| compound | symmetry | case | theory | remark | result |
|---|---|---|---|---|---|
| wolframite-type magnesium tungstate | P2/c | In_W center, 1/4 substitution | r²SCAN | - | lattice parameter along the a axis 4.660 Å; lattice constant b 5.767 Å; c lattice constant 5.064 Å; average bond length at the dopant site (6 nearest neighbors) 2.142 Å; per-atom volume change ΔV/V_0 3.755 % |
| ordered Cs0.2Rb0.8Br | I4/mmm | (1 1 0) surface plane, 13.9 Å thick layer | SCAN+rVV10 | doubtful: it includes the strain energy of another functional's geometry | E_surf 0.15 J/m² |
| Sb6S4Se2Te3 | Cm | sheet, 1 layer | r²SCAN+D3(BJ) | - | direction-averaged hole mass m_h (harmonic mean) 0.358 m0 |
| FeCuMnGe3 | Imma | - | PBEsol+DMFT | - | maximum dynamically screened moment of a d shell in the paramagnetic state 2.028 Bohr magnetons; largest instantaneous d-shell magnetic moment 2.644 Bohr magnetons |
| Cu7Ni3 | C2/m | - | r²SCAN | - | mean atomic volume 11.1 Å³/atom |
| rubidium calcium chloride | R3c | V_Cl⁰ center, pure-element reservoirs, 30-atom supercell | PBEsol+D3 | doubtful: it includes the strain energy of another functional's geometry | defect formation enthalpy ΔH_f 5.27 eV |
| ZnCaBaP2 | Cmc21 | Lu_Ca center, 1/12 substitution | SCAN+rVV10 | - | computed largest eigenvalue gap in the neighborhood of the Fermi level 0.796 eV; computed energy of the lowest unoccupied state relative to the highest occupied state 0.000 eV |
| Al2InP2Sb | I-4m2 | (1 0 0) surface plane, 6.2 Å thick layer | LAK | - | ionization potential (IP) 5.07 eV |
| TaMoSe4 | Cm | - | GGA-PBEsol | - | N(E) within ~0.4 eV of E_F 0.328 states/eV per atom |
| Co3Rh3Ir3VTa2 | P-1 | - | r²SCAN | - | bulk modulus K 298 GPa |
| Co2RhRb2S4 | Fmmm | - | PBEsol+SOC | - | largest local spin magnetic moment μ_spin 1.073 Bohr magnetons; max. abs. orbital moment on a single atom 0.107 Bohr magnetons |
| Ba3Sc2BiO9 | P-3m1 | neutral C interstitial, 30-atom cell | GGA-PBEsol | - | max. displacement of host atoms 1.635 Å |